{"compound": "hexagonal K2ThO3", "space_group": "P63/mcm", "method": "HSE06 hybrid DFT", "calculated VBM–CBM gap [eV]": 4.35}
{"compound": "monoclinic NaPS3", "space_group": "P21", "method": "HSE06 hybrid DFT", "calculated VBM–CBM gap [eV]": 3.92}
{"compound": "K2Fe3O6", "space_group": "C2/m", "method": "r2SCAN+U", "calculated VBM–CBM gap [eV]": 0.56}
{"compound": "NaGeTaO5", "space_group": "C2/c", "method": "HSE06 hybrid DFT", "calculated VBM–CBM gap [eV]": 5.17}